r²SCAN gives C at the (10-11)[1-210] symmetric tilt grain boundary in hcp Ru (one solute atom per 0.66 nm²) (remark: not checked against measurements) a free-surface segregation energy from an interstitial site in bulk Ru (negative if bound) (solute at its most stable site on either fracture surface) of -2.29 eV.
r²SCAN predicts that carbon at the coincidence-lattice interface of ruthenium (0001) with the nitrogen-terminated (111) face of TiN (one solute atom per 1.01 nm², matched at 16:13 surface cells, rotated by 13.9°, TiN strained by 0.3% and 0.3%) (remark: not checked against measurements; an idealized interface, with no sites tried inside the TiN) has a free-surface segregation energy from an interstitial site in bulk Ru (negative if bound) (solute on the Ru fracture surface) of -1.73 eV.